We ran PBE on LiNaAsPN$_4$(100) surface (I$\bar{4}$, No. 82) (12.4 Å thin film) and found that its electron affinity χ is 3.30 eV.
When ZnSiN$_2$(11$\bar{2}$0) surface (R3m, No. 160) (7.6 Å thin film) is calculated with SevenNet-l3i5+D3(BJ) (machine-learned potential), the surface energy per unit area is 1.55 J m⁻².
We ran LDA on a 2D slab of GeSb$_2$Te$_4$ (R3m, No. 160) (2 ML) and found that its cleavage energy E$_{cl}$ is 0.36 J m⁻².
We ran r2SCAN+rVV10 on the Bi$_{\mathrm{Se}}$ defect (site 3 of 4) in W$_4$S$_3$Se$_4$Te (P3m1, No. 156) (site fraction 1/12) and found that its total spin magnetic moment of the cell is 0.990 μ_B and its largest atomic spin magnetic moment is 0.238 μ_B.
When the Vac$_{\mathrm{Sn}}$ (q = 0) defect in SnSi$_7$ (Pmm2, No. 25) (supercell size: 32 atoms) is calculated with PBE, the mean outward relaxation of the nearest neighbours around the defect is -0.354 Å and the largest displacement magnitude among host-lattice atoms is 0.637 Å.
When AlCo (P-6m2) is calculated with PBEsol, the lattice parameter along the a axis is 2.708 Å and the length of lattice vector c is 3.744 Å.
When Mg3CdZn2O6 (Cm) is calculated with MACE-MPA-0 (machine-learned potential), the transverse acoustic velocity v$_T$ in polycrystalline form is 3.587 km s⁻¹ and the Debye temperature (elastic) is 543.6 K.
When the Vac$_{\mathrm{Ti}}$ (q = 0) defect in TiZrSi$_4$ (Amm2, No. 38) (relative to the pure elements, supercell of 30 atoms) is calculated with PBEsol, the defect formation energy is 2.98 eV.
When bulk In2O3 (corundum (α), R-3c) is measured, the optical gap is 3.7 eV. We ran r²SCAN on the (0001) surface of corundum-type In2O3 (R-3c) (12.1 Å film) and found that its calculated E$_g$ is 1.80 eV.
We ran PBE+D3(BJ) on WNbTe4 (Cm, No. 8) and found that its heat of formation is -0.25 eV/atom.
We ran PBEsol on Ti$_4$CN$_3$ (Pm$\bar{3}$m, No. 221) and found that its heat of formation is -1.70 eV/atom.
We ran HSE06 on a 2D slab of 3R-MoS$_2$ (2 ML) and found that its calculated E$_g$ is 1.75 eV.
When Ga$_3$AsSb$_2$(11$\bar{2}$0) surface (P3m1, No. 156) (4.3 Å thin film) is calculated with PBEsol (remark: doubtful: it includes the strain energy of another functional's geometry), the surface energy per unit area is 0.49 J m⁻².
We ran LDA (VWN) on a sheet of ZrTe2 (P-3m1) (2 layers) and found that its DOS within ~0.2 eV of E$_F$ is 0.331 states/eV per atom.
When ScIn3O6 (Cm) is calculated with r²SCAN, the heat of formation is -2.29 eV/atom.
We ran PBEsol on Mo$_2$WTa(110) surface (Fm$\bar{3}$m, No. 225) (9.0 Å thin film) and found that its avg. NN distance r$_{NN}$ is 2.669 Å, its separation of the film's two opposite outermost atomic planes is 6.659 Å and its shortest interatomic contact is 2.629 Å.
When BiSbSe$_2$Te (R3m, No. 160) is calculated with RPBE+D3, the effective mass of electrons is 0.13 m₀.
We ran PBE on SnSiGe$_2$(11$\bar{2}$0) surface (R3m, No. 160) (slab thickness 4.2 Å, H-passivated) and found that its E$_{vac}$ − E$_{VBM}$ is 5.01 eV.
We ran PBE+D3(BJ) on a 2D slab of Bi$_3$Se$_4$ (R$\bar{3}$m, No. 166) (2 ML) and found that its avg. NN distance r$_{NN}$ is 2.906 Å, its out-of-plane distance between the outermost atoms is 22.44 Å and its mean layer spacing is 12.45 Å.
When a neutral Si vacancy (site 10 of 13) in GeSi13 (R3m) (42-atom cell) is calculated with PBE, the mean outward relaxation of the nearest neighbours around the defect is -0.255 Å and the largest displacement magnitude among host-lattice atoms is 0.558 Å.
When B2 AuLu(110) surface (Pm$\bar{3}$m, No. 221) (15.0 Å thin film) is calculated with AM05, the DOS within ~0.2 eV of E$_F$ is 0.615 states/eV per atom.
We ran revTPSS on the Sb$_{\mathrm{W}}$ defect in MoWSe$_4$ (P$\bar{3}$m1, No. 164) (site fraction 1/6) (remark: doubtful: it includes the strain energy of another functional's geometry) and found that its ΔE$_{sub}$ is 4.18 eV.
When Sn$_2$AgCo (Pmn2$_1$, No. 31) is calculated with PBE, the DOS within ~0.2 eV of E$_F$ is 0.574 states/eV per atom.
When the Ga$_{\mathrm{Al}}$ defect (next to 1 As and 3 P) in Al$_3$P$_2$As (C222, No. 21) (site fraction 1/12) is calculated with PBEsol, the lattice parameter along the a axis is 5.541 Å, the length of lattice vector b is 16.59 Å, the length of lattice vector c is 5.541 Å, the average of the 4 shortest interatomic distances from the doping site is 2.391 Å and the volumetric strain based on volume per atom is -0.119 %.
When the W$_{\mathrm{Te}}$ (q = 0) defect (site 5 of 7) in Mo$_3$WSeTe$_7$ (P3m1, No. 156) (supercell size: 36 atoms) is calculated with r²SCAN (remark: doubtful), the total spin magnetic moment of the cell is 0.366 μ_B and the largest atomic spin magnetic moment is 0.074 μ_B.
When a sheet of Bi5SbSe9 is calculated with HSE06, the calculated E$_g$ is 1.32 eV.
When the Vac$_{\mathrm{C}}$ (q = 0) defect in antiperovskite MgCNi$_3$ (relative to the pure elements, supercell of 35 atoms) is calculated with PET-OMat-S (machine-learned potential), the defect formation energy is -0.24 eV.
When InScN$_2$ (Pmm2, No. 25) is calculated with TPSS, the calculated largest energy gap near the Fermi level is 1.394 eV and the calculated energy of the lowest unoccupied state relative to the highest occupied state is 1.394 eV.
When SnGe (F-43m) is calculated with r²SCAN, the bulk modulus B is 55 GPa.
When Al$_3$Ni$_2$Ti (P$\bar{3}$m1, No. 164) is calculated with RPBE, the DOS within ~0.4 eV of E$_F$ is 0.767 states/eV per atom.
We ran LDA on the (010) surface of HfWO4 (Cmmm) (10.4 Å film) (remark: doubtful: it includes the strain energy of another functional's geometry) and found that its surface energy per unit area is 1.22 J m⁻².
When AgKO$_2$ (P2$_1$/c, No. 14) is calculated with PBEsol, the hole effective mass m$_h$* harmonically averaged over directions is 1.465 m₀, the G$_{Hill}$ is 27.93 GPa, the Young's modulus (Voigt–Reuss–Hill average) is 72.93 GPa, the ν$_H$ is 0.306 and the polycrystalline P-wave velocity is 4.494 km s⁻¹.